Calculated properties

At the level of a mean-field microkinetic model on RPBE//rev-vdW-DF2 (worse than guessing on published processes), thermal ALD of HfSi with HfF₄ precursor followed by Si₂H₆ co-reactant on HfSi(210) (Si termination, cell with b < c < a) (doses: 10 Pa for 2 s then 100 Pa for 10 s, with 5 s purges) (remark: this model missed its lab check; some by-products' volatility is assumed; no growth of HfSi; that may be false, as this functional puts deposition too far uphill) shows a net Hf growth per cycle (100 °C) of 0.00 atoms/nm², a net Si growth per cycle (100 °C) of 0.00 atoms/nm², a net Hf growth per cycle (200 °C) of 0.00 atoms/nm², a net Si growth per cycle (200 °C) of 0.00 atoms/nm², a net Hf growth per cycle (300 °C) of 0.00 atoms/nm² and a net Si growth per cycle (300 °C) of 0.00 atoms/nm².
According to a mean-field microkinetic model on optB88-vdW//rev-vdW-DF2 (worse than guessing on published processes), thermal-mode ALD of HfN, step 1 HfI₄, step 2 (CH₃)₂NNH₂, on the HfN(100) growth surface with both Hf and N in the terminating layer (doses: 10 Pa for 2 s then 100 Pa for 10 s, with 5 s purges) (remark: this model missed its lab check; the model lacks some of a nitride's states, so a lack of growth may be false; no growth of HfN; that may be false, as this functional puts deposition too far uphill) has a net Hf growth per cycle (100 °C) of 0.00 atoms/nm², a net N growth per cycle (100 °C) of 0.0051 atoms/nm², a net Hf growth per cycle (200 °C) of 0.00 atoms/nm², a net N growth per cycle (200 °C) of 0.00 atoms/nm², a net Hf growth per cycle (300 °C) of 0.00 atoms/nm² and a net N growth per cycle (300 °C) of 0.00 atoms/nm².